Simulation summary

crystal & method & remark & result \\
\hline
P6/mmm YGa2(0001) on F-43m InAs(111)A & r2SCAN+rVV10 & this method failed a lab check: work of separation & work of separation 2.23 J/m² \\
P-3m1 Ba3MgNb2O9(11-20) on Fm-3m Mg2Sn(110) & r2SCAN+rVV10 & - & work of separation 0.97 J/m²; shortest distance across 1.95 Å; interface dipole -0.43 eV \\
C2/m Ga$_2$O$_3$ (100) deposited on C2/c Ba$_2$ZnO$_3$ (001) & r2SCAN+rVV10 & - & work of separation 1.15 J/m²; shortest distance across 1.89 Å; interface dipole 2.19 eV \\
P2/c GdTaO4(001) on F-43m GaAs(110) & r2SCAN+rVV10 & - & work of separation 0.82 J/m²; shortest distance across 1.94 Å; interface dipole -0.49 eV \\